Calculated properties

Ag-site Au in AgAs2 [P21/c, #14] (on 1 of 8 sublattice sites) was studied in PET-MAD-S 1.6+D3(BJ) (machine-learned potential), where its substitution energy E_sub equals -0.02 eV.